{"compound": "TiSi2C3", "space_group": "I-4m2", "system": "+2% biaxial strain in the (001) plane, other dimensions held", "method": "HSEsol", "calculated E_gap [eV]": 1.62}
{"compound": "PbGeSi2O8", "space_group": "P3", "method": "HSE06@PBE", "calculated E_gap [eV]": 3.70}
{"compound": "LaAgO2", "space_group": "R-3m, rhombohedral", "system": "+2% uniaxial strain along [0001]", "method": "DFT (PBE)", "calculated E_gap [eV]": 2.96}
{"compound": "AgInClBr", "space_group": "Amm2, orthorhombic", "method": "HSE06@PBE", "calculated E_gap [eV]": 1.77}
{"compound": "AgIn", "space_group": "Pm, monoclinic", "system": "-0.8% biaxial strain in the (001) plane", "method": "DFT-LDA", "calculated E_gap [eV]": 0.00}
{"compound": "MgZnO2", "space_group": "P3m1", "system": "-3% uniaxial strain along [0001]", "method": "GW (G0W0 from LDA)", "calculated E_gap [eV]": 3.77, "experimental value": "Mg0.5Zn0.5O (alloy): band gap 4.5 eV (film)"}
{"compound": "H2CdO2", "system": "freestanding sheet, +1% biaxial strain in its plane", "method": "r2SCAN meta-GGA", "calculated E_gap [eV]": 2.90}
{"compound": "GeSi2O6", "space_group": "C222", "system": "+3% biaxial strain in the (010) plane, other dimensions held", "method": "HSE06@PBE", "calculated E_gap [eV]": 6.12}
{"compound": "BaFCl", "space_group": "P4/nmm, tetragonal", "system": "-1.5% biaxial strain in the (100) plane, other dimensions held", "method": "HSE06@PBE", "calculated E_gap [eV]": 6.78}
{"compound": "ordered Si0.875Ge0.125", "space_group": "P-43m, cubic", "system": "-1.2% biaxial strain in the (001) plane", "method": "GFN1-xTB (tight binding)", "calculated E_gap [eV]": 0.18}
{"compound": "RbHgF3", "space_group": "Pm-3m, cubic", "system": "+3% biaxial strain in the (001) plane, other dimensions held", "method": "WC", "calculated E_gap [eV]": 0.37}
{"compound": "ordered Al0.5In0.5N", "space_group": "Cm, monoclinic", "system": "+1.5% biaxial strain in the (001) plane", "method": "vdW-DF2", "calculated E_gap [eV]": 1.46, "experimental value": "Al0.5In0.5N (alloy, wurtzite, P63mc): optical gap 2.56 eV (film, sputtered on sapphire, degenerate n-type 10^20-10^21 cm-3, Burstein-Moss shifted)"}
{"compound": "LiCa3MgB3N6", "space_group": "R-3m, rhombohedral", "system": "+3.6% biaxial strain in the (0001) plane", "method": "HSE06 hybrid DFT", "calculated E_gap [eV]": 3.06}
{"compound": "SrCa2F6", "space_group": "I4/mmm", "system": "+3% uniaxial strain along [100], other dimensions held", "method": "r2SCAN meta-GGA", "calculated E_gap [eV]": 7.57}
{"compound": "AuBe5-type LuCu5", "system": "+2% biaxial strain in the (001) plane", "method": "DFT (PBE)", "calculated E_gap [eV]": 0.00}
{"compound": "Nb8CN7", "space_group": "P-3m1, trigonal", "method": "WC", "calculated E_gap [eV]": 0.00}